crystal & case & functional & remark & result \\
\hline
H solute at the Σ19(331)[1-10] STGB in fcc Cu & interstitial, 0.9 solute atoms per nm² & PBEsol + Landauer transport & the same calculation in r2SCAN missed its lab check on pure metals' clean boundaries; may not be converged & specific resistance added to the clean boundary's 0.012 fΩ m²; specific resistance 0.264 fΩ m²; mean electron reflection probability 23.4 %; Landauer conductance per area 0.8868 ×10¹⁵ S/m² \\
Si(100)-(2×1), with one H on each dimer atom & one impact of a neutral 5 eV H atom, incident along the normal, on a line that passes 1.92 Å from Si 1.2 Å below the top and 0.14 Å from Si 2.5 Å below the top, slab at 0 K & r²SCAN molecular dynamics & one trajectory, not a mean & greatest depth of the H (below the host's highest atom, negative above it) 1.47 Å; closest approach of the projectile to any H atom 1.37 Å; closest approach of the projectile to any Si atom 1.01 Å; greatest recoil energy of any of the slab's Si atoms 0.69 eV; greatest recoil energy of any of the slab's H atoms 0.05 eV \\
pristine Pt(111) & ordered monolayer of the sulfonic acid C12H26O3S (R-SO3H → RSO3* + ½ H2, R = dodecyl), 4.28 molecules per nm², 2 per cell & optB88-vdW on rev-vdW-DF2 geometries & not checked against measurements; includes a rearrangement of the surface & reaction energy per molecule (from the uncoated surface and the gas, negative if favourable) -1.87 eV \\
amorphous In-Ga oxide (In:Ga = 1:1) & O atom (bonded to 3 In and 1 Ga; 3.34 Å from the defect) at interstitial H (charge +1; as a hydroxyl; nearest metals In at 2.6 Å, In at 2.6 Å, In at 3.0 Å, In at 3.4 Å and In at 3.4 Å) & r²SCAN & such values missed their lab check; a learned potential made the glass; the sign means little, as η is near 1 & quadrupole coupling C_Q of ¹⁷O 2.51 MHz; field-gradient asymmetry η 0.97 \\